DFT results

- reaction of TiF4 with SiHCl3 to form Ti(SiCl3)F3 and HF in the gas phase: transition-state theory with Eckart tunneling on r²SCAN-D4//ωB97X-D3(BJ) (remark: not checked against measurements) log10 of the high-pressure-limit rate constant (cm³ molecule⁻¹ s⁻¹) at 100 °C -42.2, log10 of the high-pressure-limit rate constant (cm³ molecule⁻¹ s⁻¹) at 200 °C -36.3, log10 of the high-pressure-limit rate constant (cm³ molecule⁻¹ s⁻¹) at 300 °C -32.4, log10 of the high-pressure-limit rate constant (cm³ molecule⁻¹ s⁻¹) at 400 °C -29.6
- the gas-phase dissociative ionization e⁻ + AlMe(CF3) → AlMe⁺ + CF3 + 2 e⁻: r²SCAN-D4//ωB97X-D3(BJ) (remark: not checked against measurements) thermodynamic threshold energy at 0 K 9.52 eV
- the reaction BN* → B* + N* on Al/Rh-terminated RhAl(110): optB88-vdW//rev-vdW-DF2 (remark: not checked against measurements) reaction energy with each species adsorbed separately 0.94 eV
- the reaction Ru(C2H5)Cp(CO)2* + O* → Ru(C2H4)Cp(CO)2* + OH* on Ru(10-15) precovered with 5.9 O per nm², 1.69 nm² cell: optB88-vdW//rev-vdW-DF2 (remark: the same calculation in rev-vdW-DF2 missed its lab check on clean surfaces' barriers; the layer rearranges into a higher form than its reference, and a lower one may exist; the search may have missed a lower arrangement of the layer) activation barrier with respect to the separately adsorbed reactants 2.02 eV
- amorphous mixed oxide of indium, gallium and zinc in the atomic proportions 4:2:3, Ga atom (with a share of the trapped electrons; neighbours O at 1.88, 1.93 and 1.94 Å; nearest metal Zn at 2.46 Å; 3.49 Å from the defect) at interstitial H (charge -1; as a hydroxyl; nearest metals In at 2.3 Å, In at 2.5 Å, Zn at 2.5 Å, In at 2.6 Å and In at 2.8 Å): r²SCAN (remark: such values missed their lab check; a learned potential made the glass; metals trap two of the electrons, and in HSE06 such forms are almost never as stable as charge +1) C_Q(⁷¹Ga) -28.1 MHz, ηQ 0.24
- tetragonal P42/nmc phase of HfO2 with Gd (12.5% of cation sites) and Ce (6.25% of cation sites), charge-balanced by vacancies on 3.12% of the O sublattice, relaxed lattice parameters and positions (zero stress), one Hf26Gd4Ce2O62 SQS, no configurational averaging: HSE06 on r²SCAN+rVV10 geometries (remark: not checked against measurements; the tetragonal cell is distorted, and is tetragonal only on average; 4f levels left out) calculated band-gap energy (counting any defect levels) 3.5 eV
- pristine W(110), bis(ethylbenzene)molybdenum adsorbed on a full inhibitor layer of butylphosphonic acid (bound by BuPO3H2 → PC4H10O3* + ½ H2; 5.4 per nm²), in-plane cell area 1.48 nm², pressure of the gas 10 Pa: transition-state theory on optB88-vdW//r²SCAN+rVV10 (remark: not checked against measurements; with estimated vibrations) base-10 logarithm of the equilibrium fractional coverage of the intact adsorbate at 250 °C, without reactions -6.8
- beta-Si3N4, Ge dopant on a Si site neighboring the N vacancy, on N bonded to 3 Si at 1.73 Å on average, magnetization 0 μB per cell at charge +3 and 1 μB per cell at charge +2: HISS (remark: one charge is never the lowest (negative U); such values missed their lab check) Franck–Condon relaxation energy in charge state +3 after a vertical transition from charge state +2 1.73 eV, Franck–Condon relaxation energy in charge state +2 after a vertical transition from charge state +3 2.28 eV
- 180° domain wall on the (110) plane in tetragonal PbTiO3, -1% biaxial strain, ⊥ Ps: LDA on r²SCAN+rVV10 geometries (remark: not checked against measurements) domain-wall energy 227.6 mJ/m²
- amorphous SiO2 with 4.1 OH per nm², carrying the product of O-H* + Ru(PhEt)(Et-chd) → O-Ru(PhEt)(Et-chd·H)*, reaction Ru(PhEt)(Et-chd·H)* + H2 → Ru(Et-chd·H)(H2)* + PhEt, 1.45 nm² cell, gas at 10 Pa: transition-state theory on optB88-vdW//r²SCAN+rVV10 (remark: not checked against measurements; a lower path may exist; from a constrained structure, not a true saddle; one patch of a glass that a learned potential made; the precursor's own reaction is doubtful; the slab has a lower form; with estimated vibrations) common logarithm of the forward reaction rate coefficient (per second, from the adsorbed state) at 250 °C -8.6
- the gas-phase dissociation ZnMe(SiH3)⁻ → Zn(SiH3) + CH3⁻: ωB97M-V//ωB97X-D3(BJ) (remark: not checked against measurements; the ion is at best metastable) D(0 K) 2.90 eV
- 180° domain wall on the (10-10) plane in wurtzite Al0.833Y0.083B0.083N, zigzag inversion domain boundary (IDB*), single random configuration of 216 sites: HSE06 on r²SCAN+rVV10 geometries (remark: not checked against measurements; the walls aren't all flat) domain-wall energy 218 mJ/m², mean ΔEDW,mig (flat wall, single step) 542 mJ/m²
- pristine RuAl(110), surface Ru atom (bonded to H, 6 Al and 4 Ru, and to C of the adsorbate; 0.1 Å above the adsorbate-free surface's top heavy atom; one of 2 alike) beside reacted InMe3 (split into CH3In (on Al and Ru) and 2 × CH3 (on Al and Ru)), surface coverage 1.00 nm⁻²: PBEsol ΔSCF on r²SCAN+rVV10 geometries (remark: its lab check passed, but had no case like this; its calibration, in a metal, may not carry over; other products may be lower) Ru 3d5/2 BE (vs. EF, one-point calibration to experiment) 278.80 eV
- SrAu2 intermetallic (No. 74), r2SCAN-optimized geometry with lattice parameters a < b < c: PBEsol + Boltzmann transport with a constant mean free path (remark: the same calculation in r2SCAN missed its lab check) ordinary low-field Hall coefficient RH for B ∥ a at 295 K (negative for electrons) -3.90 ×10⁻¹⁰ m³/C, 295 K ordinary Hall coeff. (low field, B along b, − for electrons, + for holes) -2.00 ×10⁻¹⁰ m³/C, low-field ordinary Hall coefficient RH at 295 K for B ∥ c -3.61 ×10⁻¹⁰ m³/C, ordinary ⟨RH⟩ (295 K, B → 0, orientation average) -3.17 ×10⁻¹⁰ m³/C
- an isolated pair of neutral F and Sc atoms, lowest electronic state found, spin-unrestricted: scalar-relativistic r²SCAN (remark: spin-contaminated, so the true ground state's may differ) N↑ − N↓ at 0.5 Å separation 2
- gas-phase reaction V(NEtMe)4 → V(NEtMe)3 + NEtMe: r²SCAN-D4//PBE0-D3(BJ) (remark: not checked against measurements) enthalpy of bond dissociation at 298 K 284.0 kJ/mol
- third transition state in the aqueous cleavage of the B-N bond of B(OH)2-NHBH2 (a cluster model of boron nitride) by acid hydrolysis with H3O⁺, 3 further explicit waters, etchant at 1 mol/L, associative path; at this point: B-N breaks and H transfer: ωB97M-V/SMD//B3LYP-D4 Wiberg bond order between the central B and the leaving N 0.36, q_IAO(central B) 0.94 e, q_IAO(leaving N) -0.77 e
- dimerized Si(100) (2×1) with a monolayer of H, one on each dimer atom, B atom (in B2H5; bonded to 3 H and B, and to Si of the surface) of the adsorbed product of the step Si-H* + B2H6 → Si-B2H5* + H2, surface coverage 0.85 nm⁻²: HSE06 ΔSCF on r²SCAN+rVV10 geometries (remark: its lab check passed, but had no case like this; the product may have lower forms; less sure, as electrons probably drifted into a level that the hole pulls down) B 1s XPS binding energy referred to the vacuum level of the surface before adsorption and calibrated to a single measured peak 194.51 eV
- gaseous c-C4H6F2, name: 1,1-difluorocyclobutane: ωB97M-V//ωB97X-D3(BJ) VIE 11.30 eV, adiabatic ionization energy 10.11 eV
- gas-phase reaction La(iPr-fmd)3 + NH3 → La(NH2)(iPr-fmd)2 + HiPr-fmd, iPr-fmd: N,N'-diisopropylformamidinato: ωB97M-V//PBE0-D3(BJ) (remark: not checked against measurements; the saddle lies below the separated products; the barrier from the reactants' complex may be much higher) one-step activation enthalpy at 298 K relative to the separated reactants 0.5 kJ/mol, Δ‡G (one step, 298 K, 1 bar, from separated reactants) 48 kJ/mol, Δ‡G (one step, 500 K, 1 bar, from separated reactants) 80 kJ/mol, Δ‡G (one step, 700 K, 1 bar, from separated reactants) 110 kJ/mol
- amorphous indium zinc oxide with an atomic In:Zn ratio of 1:1, O atom (bonded to 3 In; to 4 In without the defect; 3.57 Å from the defect) at interstitial H (charge +1; as a hydroxyl; nearest metals In at 2.6 Å, In at 2.6 Å, In at 2.7 Å, In at 2.8 Å and In at 2.8 Å): HSE06 on r²SCAN geometries (remark: such values missed their lab check; a learned potential made the glass; includes a lasting rearrangement of the glass) ¹⁷O quadrupole coupling C_Q (eQV_zz/h) 5.32 MHz
- amorphous mixed oxide of indium, gallium and zinc in the atomic proportions 10:1:1, O atom (bonded to 3 In; 3.22 Å from the defect) at an O vacancy holding one H (charge +1; as H on metal; the missing O was bonded to 3 In and 1 Zn; nearest metals In at 2.1 Å, In at 2.2 Å, Zn at 2.4 Å, In at 2.8 Å and In at 3.4 Å): HSE06 on r²SCAN geometries (remark: such values missed their lab check; a learned potential made the glass) ¹⁷O quadrupole coupling C_Q (eQV_zz/h) -3.30 MHz
- monoclinic HfO2(001) on amorphous SiO2, Si atom (bonded to 4 O at 1.59 to 1.69 Å; 5.5 Å from the defect's centre; 1.2 Å into the amorphous SiO2 from the interface) at interstitial H (charge +1; 0.4 Å into the amorphous SiO2 from the interface) in a stack: PBEsol ΔSCF on HSE06 geometries (remark: atoms' shifts narrowly missed their lab check; one small model of the interface; the frozen core made Si's shifts 12% too large in test molecules) Si 2p core-level shift with respect to the mean binding energy in the interior of a-SiO2 without the defect 0.01 eV, initial-state component of the Si 2p binding-energy shift, referenced to the average peak position inside the pristine a-SiO2 0.42 eV, Si 2p final-state shift, referenced to the mean peak position in the interior of the pristine amorphous SiO2 -0.41 eV
- neutral Si–Ge bond hydrolysis in SiHF2–GeH3 (SiGe cluster model) in water, associative mechanism in pure water, 3 extra explicit H2O, alternative to the lowest-energy path found: LC-ωPBE-D3(BJ)/SMD//B3LYP-D4 (remark: this method missed its lab check; ωB97M-V's barriers for Ge and SiGe are far above those from measured etch rates) Gibbs free energy barrier at 25 °C (largest rise from the reactants or any preceding minimum) 79.9 kJ/mol